DFT results

Q: What does r2SCAN molecular dynamics give for the recoil ejection of CuO from the surface of initially bare Cu(111), then modified (added O: 1.5 per nm²) (kick along the outward normal to the group CuO as a whole with ligands that it shared with its neighbours, which has 9 Cu-Cu and 2 O-Cu bonds to the surface and whose Cu lies 1.09 Å below the highest atom, 0.66 nm² cell at 0 K, one trajectory after a recoil of 7.744 eV)?
A: The outward z-displacement of CuO at time 129.76 fs is 3.54 angstrom and the outward z-displacement of CuO at time 176.45 fs is 4.02 angstrom.